Computed values

## Zr(NMe2)4 adsorbed on α-cristobalite SiO2(101) with 4.9 single silanols per nm², molecular adsorption, coverage 0.61 nm⁻²
RPBE-D3//r2SCAN+rVV10 results
remark: the same calculation in r2SCAN+rVV10 missed its lab check; at best metastable, as a reacted form is lower in r2SCAN+rVV10
adsorbate binding energy E_b (more negative = stronger binding): -1.16 eV

## NO adsorbed on silicon (100)-(2×1) terminated with one Cl per dimer atom, molecular adsorption, coverage 0.85 nm⁻²
r2SCAN+rVV10 results
remark: not checked against measurements; the gap nearly closes, so it's sensitive to the cell and method; at best metastable, as a reacted form is lower in r2SCAN+rVV10
adsorbate binding energy E_b (more negative = stronger binding): -0.11 eV